the RuO2(101) [P4_2/mnm]/TaVO5(100) [Pnma] interface was studied in r2SCAN+rVV10, where its minimum atom–atom distance between film and substrate equals 2.06 angstrom and its interface dipole equals -0.68 eV.